DFT results

[RPBE//rev-vdW-DF2] reaction Ir(Cp)* → Ir* + (Cp)* on Ir(100) (remark: this method puts whole depositions too far uphill): energy change of the surface reaction, each species adsorbed on its own = 0.44 eV
[LDA] P42/nmc tetragonal ZrO2 containing 6.25% aluminum and 6.25% tantalum on the metal sites, Zr28Al2Ta2O64 SQS supercell, one configuration, matched to the polar phase's (001) plane at -2% biaxial strain, own lowest-energy orientation (remark: the same calculation in r2SCAN+rVV10 missed its lab check): relative energy with respect to the ferroelectric Pca2_1 film = -7.2 meV per formula unit
[DD-PBE0 on HSE06 geometries] wurtzite gallium mononitride (space group P6_3mc), Mn_Ga, charge +1, spin 3/2, about Cs symmetry, nucleus: Ga with 4 N at 1.93 to 2.00 Å, 3.16 Å from the atom with the most spin, mean of 2 alike (remark: the isotropic part lacks core polarization): ⁶⁹Ga isotropic hyperfine coupling = 13.5 MHz, axial hyperfine coupling constant b of ⁶⁹Ga (with A∥ = a + 2b) = 0.80 MHz
[r²SCAN] C dangling bond (backed by three Si, a C adatom over a second-layer C) with added F near the interface of nitrided SiO2 on the polar faces of 4H-SiC, 0.4 Å past interface 1 into nitrided amorphous SiO2 on the 4H-SiC(0001) Si face (remark: one site in one model; one charge is only metastable; a lower structure may be missing; the same calculation in HSE06 missed its lab check): thermodynamic transition level ε(+2/0) relative to the 4H-SiC valence band maximum = -0.50 eV, thermodynamic transition level ε(+1/0) relative to the 4H-SiC valence band maximum = -1.73 eV
[RPBE] boron adatom on nickel (111): adatom–Ni bond length (shortest) at the most stable site = 1.87 Å, Δz from the clean surface's topmost atom, at the most stable binding site = 1.13 Å, Bader charge in the most favourable adsorption site = 0.03 e, unsigned Hirshfeld spin moment of the adatom in its ground-state adsorption site = 0.03 μ_B, energy of the hcp hollow relative to the fcc hollow = -0.089 eV
[PBEsol] halite-structure MgO with 2 Li on the Mg sublattice and 2 F on the O sublattice, 16 formula units per cell, lowest arrangement found, stress-free, space group Fmmm, pseudocubic axes a ≤ b ≤ c, single domain at 0 K and fixed strain (remark: the same calculation in r2SCAN+rVV10 missed its lab check; r2SCAN+rVV10 misses the rise in permittivity seen in real (Be,Mg)O films): average static dielectric constant = 10.0, total (electronic + ionic) dielectric constant along a = 10.4, static relative permittivity along the b axis = 9.88, static permittivity parallel to the c axis = 9.88
[r2SCAN+rVV10] polar orthorhombic (Pca21) HfO2 with Mg on 6.25% of the cation sites and compensating vacancies on 3.12% of the O sites, clamped to the polar phase's (001) plane at -2% biaxial strain, in its own lowest orientation, one quasi-random Hf30Mg2O62 cell: mean Mg charge state from Bader partitioning, positive for electron loss = 1.76 e, mean Hf charge state from Bader partitioning, positive for electron loss = 2.72 e, mean O charge state from Bader partitioning, positive for electron loss = -1.37 e
[PBEsol] bulk diffusion of Sb in fcc Rh (remark: the same calculation in r2SCAN missed its lab check): activation energy of diffusion, Ea, with any defect formation energy included = 3.70 eV
[harmonic transition-state theory on r2SCAN+rVV10//rev-vdW-DF2] elementary step HCOOH* → HCO* + OH* over Ru(0001) in the presence of 2.0 preadsorbed CH2CHCHCH2 species per nm², in-plane cell area 1.02 nm² (remark: the same calculation in rev-vdW-DF2 missed its lab check on clean surfaces' barriers): log10 of the forward rate constant in s⁻¹ at 200 °C = 9.5, log10 of the forward rate constant in s⁻¹ at 300 °C = 10.0, log10 of the forward rate constant in s⁻¹ at 400 °C = 10.4
[PBEsol on rescaled r2SCAN geometries] hexagonal TaN (tantalum(III) nitride) (space group P-6m2), iodine trapped by the nitrogen vacancy (remark: not checked against measurements; the small cell strains the interstitial, raising its energy; the small cell strains the trapped impurity, raising its energy): log₁₀ cv for 50% I trapping at 100 °C (cv in vacancies per host atom) = -112.0, log₁₀ cv for 50% I trapping at 400 °C (cv in vacancies per host atom) = -61.9, log₁₀ cv for 50% I trapping at 800 °C (cv in vacancies per host atom) = -38.6
[ωB97M-V/SMD//B3LYP-D4] aqueous oxidation of the Si-As bond of SiH2(OH)-AsH2 (a cluster model of arsenic-doped silicon) by H2O2 with HF, 3 further explicit waters, etchant at 1 mol/L, its parts already together, a second alternative to the lowest path found, multistep oxidation (remark: this method missed its lab check; probably too high, as this functional overestimates saddles with a long O-O bond): effective activation Gibbs energy at 25 °C (maximum rise above the lowest preceding minimum, reactants included) = 119.5 kJ mol⁻¹
[HSE06 on r2SCAN geometries] amorphous oxide with a metal composition of In:Ga:Zn = 3:1:2, O atom (bonded to 3 In and 1 Zn; 2.88 Å from the defect) at interstitial H (charge -1; as H on metal; nearest metals Zn at 1.7 Å, In at 1.9 Å, In at 2.2 Å, In at 2.8 Å and In at 3.2 Å) (remark: such values missed their lab check; a learned potential made the glass; usually not the lowest form at this charge): ¹⁷O QCC (C_Q) = -3.97 MHz